DFT results

PBEsol on rescaled r2SCAN geometries gives He_i diffusion in nickel silicide (Ni2Si) (space group Pnma, No. 62) (remark: not checked against measurements; an unconverged hop may be higher) an activation energy for migration along [010] neglecting zero-point energy of 0.31 eV and a ZPE-corrected migration barrier in the [010] direction (ZPE from r2SCAN) of 0.26 eV.